r2SCAN shifted to the HSE06 gap gives BiLaO2S [P3m1] an energy at which direct absorption first reaches 1 per micrometre of 3.90 eV, a calculated offset of the absorption onset above the band gap of 0.41 eV, an energy at which direct absorption first reaches 10 per micrometre of 4.00 eV, a direct optical absorption coefficient α at λ = 589 nm of 0.00 per μm and an ideal PCE at 0.5 μm absorber thickness (direct transitions only) of 0.1 %.
r2SCAN+U shifted to the HSE06 gap predicts that WCs3F8 [I-42m] has an energy at which direct absorption first reaches 1 per micrometre of 6.70 eV, a calculated offset of the absorption onset above the band gap of 3.33 eV, an energy at which direct absorption first reaches 10 per micrometre of 7.38 eV, a direct optical absorption coefficient α at λ = 589 nm of 0.00 per μm and an ideal PCE at 0.5 μm absorber thickness (direct transitions only) of 0.0 %.
r2SCAN shifted to the HSE06 gap gives ScGa7N8 [Cm] an energy at which direct absorption first reaches 1 per micrometre of 3.41 eV, a calculated offset of the absorption onset above the band gap of 0.02 eV, an energy at which direct absorption first reaches 10 per micrometre of 4.32 eV, a direct optical absorption coefficient α at λ = 589 nm of 0.00 per μm and an ideal PCE at 0.5 μm absorber thickness (direct transitions only) of 1.7 %.
r2SCAN shifted to the HSE06 gap with spin–orbit coupling gives Ga4PbCaO8 [Imm2] an energy at which direct absorption first reaches 1 per micrometre of 4.46 eV, a calculated offset of the absorption onset above the band gap of 0.04 eV, an energy at which direct absorption first reaches 10 per micrometre of 4.57 eV, a direct optical absorption coefficient α at λ = 589 nm of 0.00 per μm and an ideal PCE at 0.5 μm absorber thickness (direct transitions only) of 0.0 %.
r2SCAN shifted to the HSE06 gap with spin–orbit coupling predicts that MgLiFrTe2 [I-4m2] has an energy at which direct absorption first reaches 1 per micrometre of 2.96 eV, a calculated offset of the absorption onset above the band gap of 0.07 eV, an energy at which direct absorption first reaches 10 per micrometre of 3.96 eV, a direct optical absorption coefficient α at λ = 589 nm of 0.00 per μm and an ideal PCE at 0.5 μm absorber thickness (direct transitions only) of 4.9 %.
r2SCAN shifted to the HSE06 gap predicts that monoclinic KH2PO4 [P21] has an energy at which direct absorption first reaches 1 per micrometre of 8.17 eV, a calculated offset of the absorption onset above the band gap of 0.89 eV, an energy at which direct absorption first reaches 10 per micrometre of 9.10 eV, a direct optical absorption coefficient α at λ = 589 nm of 0.00 per μm and an ideal PCE at 0.5 μm absorber thickness (direct transitions only) of 0.0 %.
r2SCAN+rVV10 shifted to the HSE06 gap predicts that SnErCsI6 [P312] (remark: 4f levels left out) has an energy at which direct absorption first reaches 1 per micrometre of 3.51 eV, a calculated offset of the absorption onset above the band gap of 0.00 eV, an energy at which direct absorption first reaches 10 per micrometre of 3.60 eV, a direct optical absorption coefficient α at λ = 589 nm of 0.00 per μm and an ideal PCE at 0.5 μm absorber thickness (direct transitions only) of 1.2 %.
r2SCAN+rVV10 shifted to the HSE06 gap gives C11H12Cl2N2S2 [Fdd2] an energy at which direct absorption first reaches 1 per micrometre of 3.87 eV, a calculated offset of the absorption onset above the band gap of 0.05 eV, an energy at which direct absorption first reaches 10 per micrometre of 3.89 eV, a direct optical absorption coefficient α at λ = 589 nm of 0.00 per μm and an ideal PCE at 0.5 μm absorber thickness (direct transitions only) of 0.1 %.
r2SCAN shifted to the HSE06 gap gives V4Ba3O13 [C2/c] an energy at which direct absorption first reaches 1 per micrometre of 4.62 eV, a calculated offset of the absorption onset above the band gap of 0.05 eV, an energy at which direct absorption first reaches 10 per micrometre of 5.08 eV, a direct optical absorption coefficient α at λ = 589 nm of 0.00 per μm and an ideal PCE at 0.5 μm absorber thickness (direct transitions only) of 0.0 %.
r2SCAN+U shifted to the HSE06 gap gives MgFe3P4O14 [P21/c] an energy at which direct absorption first reaches 1 per micrometre of 4.63 eV, a calculated offset of the absorption onset above the band gap of 1.07 eV, an energy at which direct absorption first reaches 10 per micrometre of 6.58 eV, a direct optical absorption coefficient α at λ = 589 nm of 0.00 per μm and an ideal PCE at 0.5 μm absorber thickness (direct transitions only) of 0.0 %.
r2SCAN shifted to the HSE06 gap gives Ba3ThF10 [Cmcm] an energy at which direct absorption first reaches 1 per micrometre of 8.92 eV, a calculated offset of the absorption onset above the band gap of 0.13 eV, an energy at which direct absorption first reaches 10 per micrometre of 9.37 eV, a direct optical absorption coefficient α at λ = 589 nm of 0.00 per μm and an ideal PCE at 0.5 μm absorber thickness (direct transitions only) of 0.0 %.
r2SCAN shifted to the HSE06 gap gives IrRb2H7 [C2/c] an energy at which direct absorption first reaches 1 per micrometre of 5.51 eV, a calculated offset of the absorption onset above the band gap of 0.27 eV, an energy at which direct absorption first reaches 10 per micrometre of 6.04 eV, a direct optical absorption coefficient α at λ = 589 nm of 0.00 per μm and an ideal PCE at 0.5 μm absorber thickness (direct transitions only) of 0.0 %.
r2SCAN+rVV10 shifted to the HSE06 gap gives SrCd2Br6·8H2O [P21212] an energy at which direct absorption first reaches 1 per micrometre of 4.57 eV, a calculated offset of the absorption onset above the band gap of 0.23 eV, an energy at which direct absorption first reaches 10 per micrometre of 5.21 eV, a direct optical absorption coefficient α at λ = 589 nm of 0.00 per μm and an ideal PCE at 0.5 μm absorber thickness (direct transitions only) of 0.0 %.
r2SCAN shifted to the HSE06 gap predicts that TiCaBaO4 [P21/m] has an energy at which direct absorption first reaches 1 per micrometre of 5.84 eV, a calculated offset of the absorption onset above the band gap of 0.16 eV, an energy at which direct absorption first reaches 10 per micrometre of 6.22 eV, a direct optical absorption coefficient α at λ = 589 nm of 0.00 per μm and an ideal PCE at 0.5 μm absorber thickness (direct transitions only) of 0.0 %.
r2SCAN+rVV10 shifted to the HSE06 gap gives Sn2CaBr6 [C2/m] an energy at which direct absorption first reaches 1 per micrometre of 3.23 eV, a calculated offset of the absorption onset above the band gap of 0.04 eV, an energy at which direct absorption first reaches 10 per micrometre of 4.01 eV, a direct optical absorption coefficient α at λ = 589 nm of 0.00 per μm and an ideal PCE at 0.5 μm absorber thickness (direct transitions only) of 2.6 %.
r2SCAN shifted to the HSE06 gap gives Ga6(BO3)5F3 [P63/m] an energy at which direct absorption first reaches 1 per micrometre of 7.27 eV, a calculated offset of the absorption onset above the band gap of 0.65 eV, an energy at which direct absorption first reaches 10 per micrometre of 8.07 eV, a direct optical absorption coefficient α at λ = 589 nm of 0.00 per μm and an ideal PCE at 0.5 μm absorber thickness (direct transitions only) of 0.0 %.
r2SCAN+rVV10 shifted to the HSE06 gap gives C11H15N3O6S [P21] an energy at which direct absorption first reaches 1 per micrometre of 4.85 eV, a calculated offset of the absorption onset above the band gap of 0.02 eV, an energy at which direct absorption first reaches 10 per micrometre of 4.88 eV, a direct optical absorption coefficient α at λ = 589 nm of 0.00 per μm and an ideal PCE at 0.5 μm absorber thickness (direct transitions only) of 0.0 %.
r2SCAN shifted to the HSE06 gap gives BeKAsO4 [I-4] an energy at which direct absorption first reaches 1 per micrometre of 6.98 eV, a calculated offset of the absorption onset above the band gap of 0.52 eV, an energy at which direct absorption first reaches 10 per micrometre of 7.48 eV, a direct optical absorption coefficient α at λ = 589 nm of 0.00 per μm and an ideal PCE at 0.5 μm absorber thickness (direct transitions only) of 0.0 %.
r2SCAN+U+rVV10 shifted to the HSE06 gap gives TiCdCsCl6 [C2] an energy at which direct absorption first reaches 1 per micrometre of 2.87 eV, a calculated offset of the absorption onset above the band gap of 0.01 eV, an energy at which direct absorption first reaches 10 per micrometre of 4.86 eV, a direct optical absorption coefficient α at λ = 589 nm of 0.00 per μm and an ideal PCE at 0.5 μm absorber thickness (direct transitions only) of 1.0 %.
r2SCAN shifted to the HSE06 gap predicts that La2Sb2O7 [P1] has an energy at which direct absorption first reaches 1 per micrometre of 3.82 eV, a calculated offset of the absorption onset above the band gap of 0.79 eV, an energy at which direct absorption first reaches 10 per micrometre of 4.61 eV, a direct optical absorption coefficient α at λ = 589 nm of 0.00 per μm and an ideal PCE at 0.5 μm absorber thickness (direct transitions only) of 0.2 %.
r2SCAN+rVV10 shifted to the HSE06 gap gives YCl4 [C2/m] an energy at which direct absorption first reaches 1 per micrometre of 4.59 eV, a calculated offset of the absorption onset above the band gap of 0.08 eV, an energy at which direct absorption first reaches 10 per micrometre of 6.09 eV, a direct optical absorption coefficient α at λ = 589 nm of 0.00 per μm and an ideal PCE at 0.5 μm absorber thickness (direct transitions only) of 0.0 %.
r2SCAN shifted to the HSE06 gap gives orthorhombic carnegieite AlNaSiO4 an energy at which direct absorption first reaches 1 per micrometre of 7.70 eV, a calculated offset of the absorption onset above the band gap of 1.18 eV, an energy at which direct absorption first reaches 10 per micrometre of 8.10 eV, a direct optical absorption coefficient α at λ = 589 nm of 0.00 per μm and an ideal PCE at 0.5 μm absorber thickness (direct transitions only) of 0.0 %.
r2SCAN+rVV10 shifted to the HSE06 gap gives C7H9NO3 [P212121] an energy at which direct absorption first reaches 1 per micrometre of 4.03 eV, a calculated offset of the absorption onset above the band gap of 0.01 eV, an energy at which direct absorption first reaches 10 per micrometre of 4.08 eV, a direct optical absorption coefficient α at λ = 589 nm of 0.00 per μm and an ideal PCE at 0.5 μm absorber thickness (direct transitions only) of 0.0 %.
r2SCAN shifted to the HSE06 gap gives Y2O2CN2 [P-3m1] an energy at which direct absorption first reaches 1 per micrometre of 5.95 eV, a calculated offset of the absorption onset above the band gap of 0.74 eV, an energy at which direct absorption first reaches 10 per micrometre of 6.27 eV, a direct optical absorption coefficient α at λ = 589 nm of 0.00 per μm and an ideal PCE at 0.5 μm absorber thickness (direct transitions only) of 0.0 %.
r2SCAN shifted to the HSE06 gap predicts that RbMgPdF6 [Imma] has an energy at which direct absorption first reaches 1 per micrometre of 2.95 eV, a calculated offset of the absorption onset above the band gap of 0.01 eV, an energy at which direct absorption first reaches 10 per micrometre of 3.30 eV, a direct optical absorption coefficient α at λ = 589 nm of 0.00 per μm and an ideal PCE at 0.5 μm absorber thickness (direct transitions only) of 2.8 %.
r2SCAN+rVV10 shifted to the HSE06 gap predicts that C14H13ClO4 [P-1] has an energy at which direct absorption first reaches 1 per micrometre of 3.87 eV, a calculated offset of the absorption onset above the band gap of 0.07 eV, an energy at which direct absorption first reaches 10 per micrometre of 4.39 eV, a direct optical absorption coefficient α at λ = 589 nm of 0.00 per μm and an ideal PCE at 0.5 μm absorber thickness (direct transitions only) of 0.1 %.
r2SCAN shifted to the HSE06 gap predicts that YBa2O3Br [P4/nmm] has an energy at which direct absorption first reaches 1 per micrometre of 5.59 eV, a calculated offset of the absorption onset above the band gap of 0.63 eV, an energy at which direct absorption first reaches 10 per micrometre of 6.18 eV, a direct optical absorption coefficient α at λ = 589 nm of 0.00 per μm and an ideal PCE at 0.5 μm absorber thickness (direct transitions only) of 0.0 %.
r2SCAN+U+rVV10 shifted to the HSE06 gap gives NH4VBr3 [P63] an energy at which direct absorption first reaches 1 per micrometre of 4.22 eV, a calculated offset of the absorption onset above the band gap of 0.10 eV, an energy at which direct absorption first reaches 10 per micrometre of 5.12 eV, a direct optical absorption coefficient α at λ = 589 nm of 0.00 per μm and an ideal PCE at 0.5 μm absorber thickness (direct transitions only) of 0.0 %.
r2SCAN+U shifted to the HSE06 gap gives Ba3Mn2V4O14F2 [C2/m] an energy at which direct absorption first reaches 1 per micrometre of 3.99 eV, a calculated offset of the absorption onset above the band gap of 0.07 eV, an energy at which direct absorption first reaches 10 per micrometre of 4.02 eV, a direct optical absorption coefficient α at λ = 589 nm of 0.00 per μm and an ideal PCE at 0.5 μm absorber thickness (direct transitions only) of 0.0 %.
r2SCAN shifted to the HSE06 gap predicts that chloromenite (Cu9O14Se4Cl6) has an energy at which direct absorption first reaches 1 per micrometre of 2.88 eV, a calculated offset of the absorption onset above the band gap of 0.12 eV, an energy at which direct absorption first reaches 10 per micrometre of 3.42 eV, a direct optical absorption coefficient α at λ = 589 nm of 0.00 per μm and an ideal PCE at 0.5 μm absorber thickness (direct transitions only) of 4.5 %.
r2SCAN+rVV10 shifted to the HSE06 gap predicts that ordered CsBr0.4Cl0.6 [C2/m] has an energy at which direct absorption first reaches 1 per micrometre of 5.80 eV, a calculated offset of the absorption onset above the band gap of 0.07 eV, an energy at which direct absorption first reaches 10 per micrometre of 6.46 eV, a direct optical absorption coefficient α at λ = 589 nm of 0.00 per μm and an ideal PCE at 0.5 μm absorber thickness (direct transitions only) of 0.0 %.
r2SCAN shifted to the HSE06 gap gives Au2Ba5O8 [I4/mmm] an energy at which direct absorption first reaches 1 per micrometre of 3.73 eV, a calculated offset of the absorption onset above the band gap of 0.87 eV, an energy at which direct absorption first reaches 10 per micrometre of 4.56 eV, a direct optical absorption coefficient α at λ = 589 nm of 0.00 per μm and an ideal PCE at 0.5 μm absorber thickness (direct transitions only) of 1.0 %.